Calculated properties

1. Ba2NiPd [No. 160]: r2SCAN+rVV10 mean atoms-in-molecules (AIM) basin volume for Ba 45.4 Å3, mean atoms-in-molecules (AIM) basin volume for Ni 20.8 Å3, mean atoms-in-molecules (AIM) basin volume for Pd 26.8 Å3
2. CaThSi2O7 [No. 5]: r²SCAN electron effective mass 0.65 m_0
3. anti-K2NiF4-type Ca4Sb2O: r2SCAN+rVV10 Pugh's ductility index (B/G) 1.46, longitudinal speed of sound 5.18 km s⁻¹, shear sound velocity 3.10 km s⁻¹, Debye velocity 3.43 km s⁻¹, Debye temp. 349 K, κ_min 0.74 W/(m K)
4. Ni2PtCu3 [No. 166]: r²SCAN Ni spin moment magnitude (with SOC) 0.70 Bohr magnetons, total spin magnetic moment with spin-orbit coupling 1.33 μB per formula unit